Simulation summary

Task: estimate the r2SCAN on r2SCAN+rVV10 geometries result for 2H-MoSe2:S (P63/mmc, [S] = 3.2×10²⁰ cm⁻³, 1% of Se sites) (bulk layered crystal, periodic array of neutral dopants, at the undoped r2SCAN+rVV10 lattice, no spin-orbit coupling) (remark: not checked against measurements).
Answer: shift of the valence band edge on doping (aligned at the host's cores) 0.004 eV, spectral weight kept by the valence band edge 100 %, share of the valence band edge on S 0.3 %, shift of the conduction band edge on doping (aligned at the host's cores) 0.005 eV, spectral weight kept by the conduction band edge 100 % and share of the conduction band edge on S 0.2 %

Task: estimate the HSE06 on r2SCAN geometries result for InAlP2:Mg (P-4m2, 12.5% of In sites, [Mg] = 1.4×10²¹ cm⁻³) (ordered alloy, periodic array of neutral dopants, at the undoped r2SCAN lattice, no spin-orbit coupling) (remark: not checked against measurements).
Answer: shift of the valence band edge on doping (aligned at the host's cores) 0.078 eV, spectral weight kept by the valence band edge 98 %, share of the valence band edge on Mg 0.7 %, shift of the conduction band edge on doping (aligned at the host's cores) 0.089 eV, spectral weight kept by the conduction band edge 99 % and share of the conduction band edge on Mg 1.2 %